Computed values

PBE0 run on Ba4O12SnTi2Zr (#25) (remark: doubtful: it includes the strain energy of another functional's geometry) finished: mixing energy relative to Ba2SnTiO6 and Ba2ZrTiO6 in the Amm2 structure = -8.947 meV atom⁻¹